Computed values

monoclinic Y₂FeAlO₆ in P2₁/c, monoclinic
functional: r2SCAN+U
θCW: -40 K

tetragonal TiTa₄W₅ in P4/mmm, tetragonal
functional: r2SCAN
interband contribution to ε2 at 0.5 eV: 48
interband contribution to ε2 at 0.75 eV: 22
interband contribution to ε2 at 1 eV: 18
interband contribution to ε2 at 1.25 eV: 18
interband contribution to ε2 at 1.5 eV: 20
interband contribution to ε2 at 2 eV: 14